Computed values

Within MACE-MPA-0 (machine-learned potential), HfNbSn2S8 (space group Pm) (remark: doubtful: it includes the strain energy of another functional's geometry) is found to have an E_f of -0.79 eV/atom.

magnesium iron oxide (MgFe2O4) (space group P2/m, No. 10) was studied in WC (remark: doubtful: a label or description may not fit the structure that was computed), where its largest on-site spin moment equals 3.464 μB. As measured, MgFe2O4 (spinel, Fd-3m) has an ordered moment of 2.48 μB (for Fe, Fe3+ on octahedral B site, 14 mol% Mg on A sites, neutron diffraction).